compound & space group & case & functional & relative enthalpy ΔH vs. the P63/m polymorph [meV per atom] \\
\hline
willemite-II Si3N4 & I-43d & at 15 GPa & GFN1-xTB (tight binding) & 26.67 \\